BLYP predicts that W₂SO₉ (space group Cmmm) (at 1.5 GPa) has a mean atomic volume of 13.9 Å3/atom.